Simulation summary

r2SCAN+U predicts that KFeBP2O8(OH) (space group P2_1/c) has an elastic constant (C11) of 101 GPa, an elastic constant (C12) of 21.3 GPa, an elastic constant (C13) of 35.4 GPa, an elastic constant (C22) of 59.7 GPa, an elastic constant (C23) of 31.3 GPa and an elastic constant (C33) of 118 GPa. r2SCAN gives La2PtSi3 (space group Fmmm) an elastic constant (C44) of 56.2 GPa, an elastic constant (C55) of 74.4 GPa and an elastic constant (C66) of 57.7 GPa. r2SCAN+rVV10 gives C12H12BiBr3N2 (space group P-1) an elastic constant (C44) of 2.4 GPa, an elastic constant (C55) of 3.5 GPa, an elastic constant (C66) of 26.5 GPa, an elastic constant (C14) of 0.8 GPa, an elastic constant (C15) of 1.0 GPa and an elastic constant (C16) of 25.4 GPa. r2SCAN gives RhZn3Ga (space group P2_13) an elastic constant (C11) of 187 GPa, an elastic constant (C12) of 102 GPa and an elastic constant (C44) of 53.0 GPa. r2SCAN gives Cd2OTe (space group I-42d) an elastic constant (C11) of 75.6 GPa, an elastic constant (C12) of 59.2 GPa, an elastic constant (C13) of 62.1 GPa, an elastic constant (C33) of 79.3 GPa, an elastic constant (C44) of 27.5 GPa and an elastic constant (C66) of 14.5 GPa. r2SCAN+rVV10 predicts that C12H14CaN8 (space group P2_1/c) has an elastic constant (C44) of 11.0 GPa, an elastic constant (C55) of 5.4 GPa, an elastic constant (C66) of 5.2 GPa, an elastic constant (C15) of 2.4 GPa, an elastic constant (C25) of 0.5 GPa and an elastic constant (C35) of -4.3 GPa. r2SCAN predicts that Sr7Pd2Ag2 (space group Imm2) has an elastic constant (C11) of 41.8 GPa, an elastic constant (C12) of 22.4 GPa, an elastic constant (C13) of 21.3 GPa, an elastic constant (C22) of 33.7 GPa, an elastic constant (C23) of 16.9 GPa and an elastic constant (C33) of 36.8 GPa. r2SCAN gives NbCuSi2 (space group P4/nmm) an elastic constant (C11) of 314 GPa, an elastic constant (C12) of 126 GPa, an elastic constant (C13) of 106 GPa, an elastic constant (C33) of 266 GPa, an elastic constant (C44) of 129 GPa and an elastic constant (C66) of 141 GPa.